Computed values

Task: estimate the BEEF-vdW result for Al5P2As2Sb (space group Cm) (remark: doubtful).
Answer: CBM effective mass 0.34 m0

Task: estimate the rVV10 result for a neutral Se vacancy (site 4 of 7) in Sn2Ge6Se7Te (space group Pm) (32-atom cell, from the pure elements).
Answer: E_f 2.29 eV